1. gaseous NbO(NH2)3⁻, doublet, anion of: triamidooxoniobium: ωB97X-D3(BJ) lowest Hirshfeld spin population on one amido ligand 0.02, highest Hirshfeld spin population on one amido ligand 0.07